First-principles data

crystal  theory  remark  Nb-F distance in the transition state (breaking bond) [Å]  F-Si distance in the transition state (forming bond) [Å]  magnitude of the transition state's imaginary frequency (rigid slab) [cm-1]  net Bader charge on the adsorbate in the transition state [e]  zero-point correction to the forward barrier [eV]
elementary step NbF5* + SiI3* → NbF4* + SiFI3* on Si-terminated NbSi2(10-12)  rev-vdW-DF2  further bonds break past the saddle  2.40  2.25  176  -1.79  0.00